{"compound": "monoclinic hafnia", "space_group": "P21/c", "system": "aluminum at the hafnium position complexed with tantalum at the hafnium position", "method": "HSE06", "remark": "the host may rearrange around Al_Hf–Ta_Hf(+2); the host may rearrange around Al_Hf(+1)", "E_bind for Fermi level at the host's own trapped hole's level (positive if bound) [eV]": -0.07}
{"compound": "baddeleyite (zirconium dioxide)", "system": "magnesium at the zirconium position complexed with yttrium at the zirconium position", "method": "HSE06", "remark": "the host may rearrange around Mg_Zr–Y_Zr(+2); the host may rearrange around Mg_Zr(+1); the host may rearrange around Y_Zr(+1)", "E_bind for Mg_Zr^+ + Y_Zr^+ -> (Mg_Zr-Y_Zr)^2+ (positive if bound) [eV]": 0.80}
{"compound": "ordered Hf0.5Zr0.5O2", "space_group": "Pc", "system": "yttrium at the hafnium position complexed with yttrium at the zirconium position, ordered alloy phase", "method": "HSE06", "remark": "the host may rearrange around Y_Hf–Y_Zr(+1); the host may rearrange around Y_Hf(+1)", "E_bind for Y_Hf^+ + Y_Zr^0 -> (Y_Hf-Y_Zr)^+ (positive if bound) [eV]": 0.62}
{"compound": "α-quartz SiO2", "space_group": "P3221", "system": "Hf on Si's site next to a vacancy of Si", "method": "HSE06", "remark": "a lower state of Hf_Si–v_Si(+1) may be missing; Hf_Si–v_Si can rearrange into a lower defect", "E_bind for Fermi energy at the valence band edge (positive if bound) [eV]": 3.40}